Simulation summary

Crystal; Space group; Theory; Theoretical band gap [eV]
Al5LiIr6; Cmmm, No. 65; LDA; 0.00
Bi2BaO4; R-3m, No. 166; HSE06+D3; 3.29